r2SCAN+rVV10 run on polar o-phase Hf0.5Zr0.5O2 (Pca21, No. 29) with Se at an anion-site fraction of 1.56%, stress-free, one quasi-random Hf16Zr16O63Se cell (remark: not checked against measurements) finished: Hill bulk modulus = 216 GPa, Hill shear modulus = 109 GPa
DFT-r2SCAN run on polar orthorhombic (Pca21) Hf0.5Zr0.5O2 with Al on 6.25% of the cation sites and F on 3.12% of the anion sites, stress-free, one quasi-random Hf15Zr15Al2O62F2 cell (remark: not checked against measurements) finished: Hill bulk modulus = 194 GPa, Hill shear modulus = 100 GPa
DFT (LDA) run on polar orthorhombic (Pca21) HfO2 with Sr on 3.12% of the cation sites and Mo on 3.12% of the cation sites, stress-free, one quasi-random Hf30SrMoO64 cell (remark: not checked against measurements) finished: Hill bulk modulus = 223 GPa, Hill shear modulus = 112 GPa
DFT-PBEsol run on polar o-phase Hf0.5Zr0.5O2 (Pca21, No. 29) with Se at an anion-site fraction of 6.25%, stress-free, one quasi-random Hf16Zr16O60Se4 cell (remark: not checked against measurements) finished: Hill bulk modulus = 188 GPa, Hill shear modulus = 74 GPa
r2SCAN+rVV10 run on layer-doped t-HfO2 (P42/nmc, La cation fraction 6.25%, adjacent cation planes parallel to the polar phase's ac plane filled in succession, charge compensated by vacancies on 1.56% of the O sublattice), stress-free, Hf30La2O63 cell (remark: not checked against measurements; the tetragonal cell is distorted, and is tetragonal only on average) finished: Hill bulk modulus = 221 GPa, Hill shear modulus = 84 GPa
DFT (LDA) run on FE o-phase HfO2 (Pca2_1) containing substitutional La (12.5% of cations, filling adjacent bc cation planes in turn) and compensating O vacancies (3.12% of O sites), stress-free, Hf28La4O62 cell (remark: not checked against measurements) finished: Hill bulk modulus = 214 GPa, Hill shear modulus = 93 GPa
r2SCAN+rVV10 run on Gd,Si-codoped polar orthorhombic (Pca2_1) Hf0.5Zr0.5O2 with Gd on 6.25% and Si on 3.12% of the cation sites and compensating vacancies on 1.56% of the O sites, stress-free, one quasi-random Zr15Hf14Gd2SiO63 cell (remark: not checked against measurements) finished: Hill bulk modulus = 205 GPa, Hill shear modulus = 94 GPa
r2SCAN+rVV10 run on Mg/W co-substituted HfO2 (monoclinic, P21/c) with cation fractions of 3.12% and 3.12%, respectively, stress-free, one quasi-random Hf30MgWO64 cell (remark: not checked against measurements) finished: Hill bulk modulus = 185 GPa, Hill shear modulus = 101 GPa
r2SCAN+rVV10 run on polar orthorhombic (Pca21) ZrO2 with Mg on 6.25% of the cation sites and Mo on 6.25% of the cation sites, stress-free, one quasi-random Zr28Mg2Mo2O64 cell (remark: not checked against measurements) finished: Hill bulk modulus = 182 GPa, Hill shear modulus = 98 GPa
DFT-HSE06 run on Pca2_1 ZrO2 with 12.5 cat.% Al clustered on adjacent cation sites and compensating V_O on 3.12% of O sites, stress-free, Zr28Al4O62 cell (remark: not checked against measurements; uncertain, as one strain is very soft) finished: Hill bulk modulus = 162 GPa, Hill shear modulus = 72 GPa
DFT-PBEsol run on polar orthorhombic (Pca21) ZrO2 with Ho on 12.5% of the cation sites and compensating vacancies on 3.12% of the O sites, stress-free, one quasi-random Zr28Ho4O62 cell (remark: not checked against measurements; a more distorted form of the stress-free polar phase is lower) finished: Hill bulk modulus = 202 GPa, Hill shear modulus = 87 GPa
r2SCAN+rVV10 run on t-phase Hf0.5Zr0.5O2 (space group P42/nmc) with 9.38 cation% Al and 9.38 cation% V, stress-free, one quasi-random Hf13Zr13Al3V3O64 cell (remark: not checked against measurements; the tetragonal cell is distorted, and is tetragonal only on average) finished: Hill bulk modulus = 166 GPa, Hill shear modulus = 65 GPa